Y4InN5 (R3m); r²SCAN; atomic volume: 15.1 Å3/atom
BaCrS3 (Immm); r²SCAN; magnetization M: 0.00 Bohr magnetons per atom